DFT results

ScAu2AgGa2 (P-3m1) by DFT-PBEsol → mean atomic volume 17.2 Å3/atom
Al2Si2P3Br3 (P31m), freestanding sheet, 2 monolayers by HSE06+D3 (remark: doubtful) → VBM depth below vacuum 6.65 eV